* VZr2HfO8 in #21: MACE-MPA-0 (machine-learned potential) atomic volume 13.9 A^3/atom
* silicon dioxide in #1, (001) plane strained biaxially by -3.6%: PBEsol m_e* 0.57 m₀; vs measured: SiO2 (amorphous): electron mass = 0.5 m_e (film, tunnelling effective mass, thermally grown thin oxide, Fowler-Nordheim tunnelling)
* HgNdMgK in #216: PET-OMat-S (machine-learned potential) modulus of rigidity (Hill average) 11.38 GPa, E_VRH 29.76 GPa, C11 33.12 GPa, C12 22.01 GPa, C44 18.33 GPa, ν_VRH 0.307
* GeBi2SeTe3, atomically thin sheet: HSE06 (remark: doubtful) electron affinity (EA) 4.04 eV
* In4AsSb3 in #38: PBEsol density ρ 5.662 g/cm3, mean nearest-neighbour distance 2.734 Å, cell length a 4.534 Å, b-axis lattice constant 9.072 Å, cell length c 12.83 Å, average In-site bond length (4 nearest neighbors) 2.778 Å
* Cd2GeSiO6 in #146: r2SCAN enthalpy of formation -1.92 eV/atom
* Ni2Co3Si10 in #71, +2% (001) biaxial strain, out-of-plane dimension fixed: PBEsol calculated band-gap energy 0.00 eV
* potassium tetrabromoplatinate in #123: PBEsol frequency of the lowest Γ-point optical mode (negative values denote imaginary frequencies) 48.60 cm⁻¹
* lanthanum copper oxysulfide in #129, (110) plane strained biaxially by +1%: PET-OMat-S (machine-learned potential) elastic strain energy 1.338 meV/atom, mean in-plane stress σ_∥ (positive = tensile) 1.255 GPa
* Ga4InAs5 in #160: LDA enthalpy of formation -0.28 eV/atom
* Gd4Ni2PtC5 in C2/m: PBE+U atomic volume 15.9 A^3/atom
* Ag3V in #221, +0.5% [111] uniaxial strain: LDA mean density of states in a window of roughly ±0.2 eV centred on E_F 0.774 states/eV per atom, mean carrier speed at the Fermi energy 3.244 10⁵ m/s, spin polarization ratio near the Fermi energy 32.84 %, largest single-site spin moment (m_max) 2.625 μB